DFT results

Q: What does PBEsol on r2SCAN geometries give for the point defect Co_i in W2C [P-31m, trigonal] (remark: not checked against measurements)?
A: The E_sol(Co) vs. bulk Co is 2.41 eV.

Task: estimate the PBEsol on r2SCAN geometries result for an excess Zn atom in non-crystalline LaAlO3 (total charge +2, E_F halfway between the band edges, sample mean over cells with the metal at each cell's lowest-energy site) (remark: not checked against measurements; a learned potential made the glass).
Answer: incorporation energy with respect to bulk Zn -0.08 eV and formation energy with μ_Zn set to the energy of an isolated Zn atom -1.66 eV

Task: estimate the PBEsol on r2SCAN geometries result for an excess Mo atom in non-crystalline Nb2O5 (total charge +4, E_F halfway between the band edges, sample mean over cells with the metal at each cell's lowest-energy site) (remark: not checked against measurements; a learned potential made the glass; charge or spin leaves the guest in some cells).
Answer: incorporation energy with respect to bulk Mo -3.09 eV and formation energy with μ_Mo set to the energy of an isolated Mo atom -10.21 eV

Q: What does DFT-r2SCAN give for the V_Au–O complex in AuAl2 [Fm-3m, cubic] (oxygen absorbed from gaseous O2 at a site bordered by 3 Al, counting the cost of creating the vacancy by moving one Au to its elemental phase) (remark: not checked against measurements)?
A: The solution energy without ZPE correction is -0.78 eV and the zero-point-corrected energy of solution ΔE_sol is -0.76 eV.

Task: estimate the rev-vdW-DF2 on r2SCAN+rVV10 geometries result for one CO molecule in organosilicate glass (SiCOH) with one methyl group to three Si (modelled as Si30C10O55H30) (at one cell's lowest site, centred 3.34 Å from the nearest atom of the undisturbed glass, closest contact C to H 2.93 Å) (remark: not checked against measurements; the glass is a bond-switching model).
Answer: E(host + dissolved gas) − E(host) − E(free gas) -0.27 eV

Q: What does optB86b-vdW on r2SCAN geometries give for the point defect Cu_i in NbC [Fm-3m, cubic] (remark: not checked against measurements)?
A: The E_sol(Cu) vs. bulk Cu is 5.55 eV.

Task: estimate the rev-vdW-DF2 on r2SCAN+rVV10 geometries result for one He atom in methyl-terminated OSG (SiCOH) with Me/Si ≈ 0.67 (Si27C18O45H54 cell) (most favorable site in one cell, center to nearest glass atom 3 Å before insertion, shortest contact after insertion 3.01 Å for He–H) (remark: not checked against measurements; the glass is a bond-switching model).
Answer: E(host + dissolved gas) − E(host) − E(free gas) -0.06 eV

Task: estimate the optB86b-vdW on r2SCAN geometries result for the point defect Co_i in Ta [Im-3m, cubic] (remark: not checked against measurements).
Answer: E_sol(Co) vs. bulk Co 2.53 eV

Q: What does RPBE on rescaled r2SCAN geometries give for the point defect P_i in Ir [Fm-3m, cubic] (lowest-energy site, P coordinated by 6 Ir, P from PH3 with H2 released) (remark: not checked against measurements; the small cell strains the interstitial, raising its energy)?
A: The solution energy without ZPE correction is 3.16 eV and the ZPE-corrected solution energy (ZPE from r2SCAN) is 3.03 eV.

Task: estimate the optB86b-vdW on r2SCAN geometries result for the point defect Zr_Cu in CuAl2 [I4/mcm, tetragonal] (element-rich limits at μ_i = μ_i(pure element) or where a vacancy formation energy reaches zero, other compounds neglected) (remark: not checked against measurements).
Answer: Zr impurity formation energy in the Cu-rich limit, referenced to bulk Zr 1.54 eV and Zr impurity formation energy in the Al-rich limit, referenced to bulk Zr 1.06 eV

Q: What does PBEsol on rescaled r2SCAN geometries give for the V_Os–C complex in OsAl [Pm-3m, cubic] (C adjacent to 2 Al and 3 Os, including the cost of creating the vacancy, CH4 as C source with H2 as by-product, elemental reservoir for the removed Os) (remark: not checked against measurements)?
A: The solution energy without ZPE correction is 4.14 eV and the ZPE-corrected solution energy (ZPE from r2SCAN) is 3.62 eV.

Task: estimate the DFT-r2SCAN result for Ar at a vacancy trap site in Rh [Fm-3m, cubic] (Ar coordinated by 12 Rh, vacancy formation energy included, referenced to Ar gas) (remark: not checked against measurements).
Answer: solution energy without ZPE correction 7.06 eV and zero-point-corrected energy of solution ΔE_sol 7.10 eV

Q: What does DD-PBE0 on r2SCAN geometries give for an added cobalt atom in borosilicate glass with B:Si = 4:15 (charge state 0, ground-state site in each structural model, averaged over models) (remark: not checked against measurements; the glass is a bond-switching model; this method may prefer other sites)?
A: The formation energy with μ_Co set to the energy of an isolated Co atom is 0.21 eV.

Task: estimate the r2SCAN on r2SCAN+rVV10 geometries result for one CO2 molecule in H12Si108 model of a-Si:H with 10% H (most favorable site in one cell, center to nearest glass atom 2.36 Å before insertion, shortest contact after insertion 2.32 Å for O–H) (remark: not checked against measurements; a learned potential made the glass; for the intact gas, which may also react with the glass).
Answer: E(host + dissolved gas) − E(host) − E(free gas) 0.09 eV

Task: estimate the PBEsol on r2SCAN geometries result for amorphous SiBCN with 8% H and one added Mo atom (total charge +4, E_F halfway between the band edges, sample mean over cells with the metal at each cell's lowest-energy site) (remark: not checked against measurements; the glass is a bond-switching model; the guest binds to a flaw of the glass in some cells; the glass settled further in some cells; this method may prefer other sites).
Answer: incorporation energy with respect to bulk Mo 5.36 eV and formation energy with μ_Mo set to the energy of an isolated Mo atom -1.76 eV

Task: estimate the RPBE on r2SCAN geometries result for Si on Ti's site in TiN [Fm-3m] (remark: not checked against measurements).
Answer: dissolution energy of Si with elemental bulk Si and Ti as reference states 3.55 eV